Computed values

formula; space group; theory; result; lab value
inverse spinel nickel ferrite; Imma; r2SCAN+U shifted to the HSE06 gap; "refractive index at long wavelengths 2.26; electronic permittivity 5.10; refractive index at 589 nm 2.39; birefringence at long wavelengths 0.070; birefringence at 589 nm 0.095; Abbe number 12"; "NiFe2O4 (spinel, Fd-3m): electronic permittivity = 7 (at 5000 nm, real part at about 5 um, above lattice modes, infrared optical constants); NiFe2O4 (trevorite, Fd-3m): refractive index = 2.3 (at 589 nm)"
KNa2CoO4; I-42m; r2SCAN+U shifted to the HSE06 gap; "refractive index at long wavelengths 1.97; electronic permittivity 3.89; refractive index at 589 nm 2.23; birefringence at long wavelengths 0.233; birefringence at 589 nm 0.385; onset of direct absorption at 1 per μm 2.36 eV"; -
K3TiCl7; Cm; r2SCAN+rVV10 shifted to the HSE06 gap; "refractive index at long wavelengths 1.79; electronic permittivity 3.21; refractive index at 589 nm 1.87; birefringence at long wavelengths 0.037; birefringence at 589 nm 0.061; Abbe number 11"; -
SrLa2Cr2O7; I4/mmm; r2SCAN+U shifted to the HSE06 gap; "refractive index at long wavelengths 2.12; electronic permittivity 4.49; refractive index at 589 nm 2.17; birefringence at long wavelengths 0.043; birefringence at 589 nm 0.047; Abbe number 31"; -
PbSnTe2; R-3m; r2SCAN+rVV10 shifted to the HSE06 gap; "refractive index at long wavelengths 5.57; electronic permittivity 31.1; refractive index at 589 nm 4.80; birefringence at long wavelengths 0.004; birefringence at 589 nm 0.025; onset of direct absorption at 1 per μm 0.89 eV"; Pb0.50Sn0.50Te (alloy, Fm-3m): electronic permittivity = 39.3 (4.5e+20 carriers per cm³, 300 K, p-type, infrared reflectivity)
TlTcCl4; P-1; r2SCAN+rVV10 shifted to the HSE06 gap; "refractive index at long wavelengths 2.23; electronic permittivity 4.95; refractive index at 589 nm 2.43; birefringence at long wavelengths 0.156; birefringence at 589 nm 0.279; onset of direct absorption at 1 per μm 2.39 eV"; -
CsKNbF6; P-31c; r2SCAN shifted to the HSE06 gap; "refractive index at long wavelengths 1.42; electronic permittivity 2.01; refractive index at 589 nm 1.43; birefringence at long wavelengths 0.011; birefringence at 589 nm 0.012; onset of direct absorption at 1 per μm 7.97 eV"; -
C12H10CrO3S; P21; r2SCAN+rVV10 shifted to the HSE06 gap; "refractive index at long wavelengths 1.88; electronic permittivity 3.54; refractive index at 589 nm 1.95; birefringence at long wavelengths 0.045; birefringence at 589 nm 0.082; Abbe number 19"; -
ordered Rb0.6Li0.4F; I4/mmm; r2SCAN shifted to the HSE06 gap; "refractive index at long wavelengths 1.44; electronic permittivity 2.06; refractive index at 589 nm 1.44; birefringence at long wavelengths 0.002; birefringence at 589 nm 0.002; Abbe number 100"; -
Tl5CoCl8; I-4m2; r2SCAN+U+rVV10 shifted to the HSE06 gap; "refractive index at long wavelengths 2.07; electronic permittivity 4.29; refractive index at 589 nm 1.93; birefringence at long wavelengths 0.043; birefringence at 589 nm 0.221; onset of direct absorption at 1 per μm 1.23 eV"; -
RbBaMnO4; Pnma; r2SCAN+U shifted to the HSE06 gap; "refractive index at long wavelengths 1.90; electronic permittivity 3.61; refractive index at 589 nm 1.95; birefringence at long wavelengths 0.007; birefringence at 589 nm 0.012; Abbe number 21"; -
V3O5F; Pm; r2SCAN+U shifted to the HSE06 gap; "refractive index at long wavelengths 3.12; electronic permittivity 9.73; refractive index at 589 nm 2.55; birefringence at long wavelengths 0.566; birefringence at 589 nm 1.559; onset of direct absorption at 1 per μm 1.10 eV"; -
Na2PuCl5; Cmcm; r2SCAN+rVV10 shifted to the HSE06 gap; "refractive index at long wavelengths 1.57; electronic permittivity 2.47; refractive index at 589 nm 1.59; birefringence at long wavelengths 0.035; birefringence at 589 nm 0.036; Abbe number 48"; -
C12H10Cl2Cu2N2; P21/c; r2SCAN+rVV10 shifted to the HSE06 gap; "refractive index at long wavelengths 2.15; electronic permittivity 4.63; refractive index at 589 nm 2.56; birefringence at long wavelengths 0.912; birefringence at 589 nm 1.769; onset of direct absorption at 1 per μm 1.87 eV"; -
Cu2InBS4; I-4; r2SCAN shifted to the HSE06 gap; "refractive index at long wavelengths 2.64; electronic permittivity 6.96; refractive index at 589 nm 2.86; birefringence at long wavelengths 0.015; birefringence at 589 nm 0.026; onset of direct absorption at 1 per μm 2.47 eV"; -
Mg3HfZr2N6; C2/m; r2SCAN shifted to the HSE06 gap; "refractive index at long wavelengths 2.66; electronic permittivity 7.06; refractive index at 589 nm 2.85; birefringence at long wavelengths 0.211; birefringence at 589 nm 0.248; onset of direct absorption at 1 per μm 3.16 eV"; -